Calculated properties

Crystal, Space group, Theory, hot-electron lifetime at 2 eV (G0W0) [fs], G₀W₀ IMFP for 2 eV electrons [nm], G₀W₀ IMFP for 5 eV electrons [nm], Quasihole lifetime at 2 eV from one-shot GW [fs], G0W0 hole inelastic mean free path at 2 eV [nm]
intermetallic HfZn₂In, P4/mmm, G0W0 from r2SCAN, 10.3, 6.2, 1.4, 5.6, 4.8